Computed values

| formula | space group | functional | remark | result |
|---|---|---|---|---|
| AlB2-type MgB2 | P6/mmm | RPBE | −0.66 eV and −0.56 eV on other faces | RPBE adsorption energy of N -0.20 eV |
| UCuSb2 | P21/m | DFT-r2SCAN | the magnetic order is undecided | net spin moment 0.66 μB per atom |